isolated Mn adatom on Ag(110) by r²SCAN+rVV10 -> shortest distance to an Ag atom at the transition state of the lowest-barrier hop 2.58 Å, height above the topmost atom of the clean surface at the saddle point of the lowest-barrier hop 1.16 Å, Bader partial charge at the lowest-barrier hop's transition state 0.62 e, magnitude of the adatom's Hirshfeld magnetic moment (spin only) at the easiest hop's transition state 4.90 μ_B